First-principles data

Within r2SCAN+D4, Al4Se3S3 (space group Cm) (remark: doubtful: it includes the strain energy of another functional's geometry) is found to have an energy of mixing from Al2Se3 and Al2S3 in the P3m1 structure of 12.05 meV/atom.